DFT results

compound  space group  system  method  remark  E(pair) − E(isolated defects) [eV]
Sc8S4AsSe7  C2  dopants on nearby sites  hybrid DFT (HSE06)  doubtful: it includes the strain energy of another functional's geometry  -1.656
Mn8Ni7Hf  Fd-3m  well-separated dopants  MACE-MPA-0 (machine-learned potential)  -  0.024